We ran DFT-PBEsol on Co2OS (P-6m2) (at 2.5 GPa) (remark: without LO-TO splitting) and found that its highest optical phonon frequency at Γ is 438 cm-1.
When Ni₆AuCu₂Sn₃ (Immm) is calculated with MACE-MPA-0 (machine-learned potential), the bulk modulus B is 151 GPa.